compound & space group & case & functional & near-Fermi-level density of states (DOS, window half-width ≈ 0.4 eV) [states/eV per atom] & spin polarization ratio near the Fermi energy [%] & largest local magnetic moment (spin contribution) [μB] & total energy with respect to the P63/mmc structure [meV per atom] & measured \\
\hline
MnSb & P63/mmc & started as wurtzite & PBEsol & 0.723 & -10.82 & 3.618 & 373.6 & ordered moment = 3.3 μB (NiAs type, powder, for Mn, 293 K, magnetic form factor extrapolated to zero scattering vector, neutron diffraction) \\